Task: estimate the rev-vdW-DF2 result for the splitting of surface-bound N₂H₄ into 2 surface-bound NH₂ fragments on molybdenum(110) with a pre-existing bromine coverage of 6.2 atoms per nm² (slab cell with a surface area of 1.12 nm²) (remark: this method missed its lab check on clean surfaces' barriers; any barrier to entering the layer is left out).
Answer: energy of the transition state relative to the gas-phase reactant -0.97 eV

Q: What does optB88-vdW//rev-vdW-DF2 give for the formation of NH₂* and H* from NH₃* on the Ru(0001) slab with Cp preadsorbed at a surface density of 1.9 nm⁻² (slab cell with a surface area of 1.59 nm²) (remark: the same calculation in rev-vdW-DF2 missed its lab check on clean surfaces' barriers; any barrier to entering the layer is left out)?
A: The energy of the transition state relative to the gas-phase reactant is 0.30 eV.

Task: estimate the optB88-vdW//rev-vdW-DF2 result for BHF₂(ads) → BHF(ads) + F(ads) on the Ir(111) surface (remark: the same calculation in rev-vdW-DF2 missed its lab check; the path may rise further; only an estimate, as no saddle converged; a reactant or product has no intact minimum; further bonds break past the saddle).
Answer: energy of the transition state relative to the gas-phase reactant -0.24 eV

Q: What does RPBE//rev-vdW-DF2 give for the reaction Rh(acac)(cod)* → Rh(CH3C(O)CHC(CH2)O)(cod)* + H* on Rh(111) precovered with 0.6 acac per nm² (1.57 nm² cell, acac: acetylacetonate, cod: 1,5-cyclooctadiene) (remark: any barrier to entering the layer is left out)?
A: The energy of the transition state relative to the gas-phase reactant is 1.24 eV.

Task: estimate the RPBE//rev-vdW-DF2 result for Si₃H₈* → SiH₃SiH₂SiH₂* + H* on Si-terminated tetragonal MoSi₂(112) with 16.9 preadsorbed Si atoms/nm² (slab cell with a surface area of 1.24 nm²) (remark: the layer has a lower arrangement that the search missed; the surface itself rearranges; counts from the reactant's rearranged layer).
Answer: energy of the transition state relative to the gas-phase reactant 1.06 eV and energy of the transition state less that on the clean surface, both relative to the gas 0.33 eV